DFT results

Task: estimate the PBEsol result for Si: silicon with 1 As added and 3 Si removed, in charge state −1, structure 096372.
Answer: energy difference ΔE with respect to the starting configuration -0.80 eV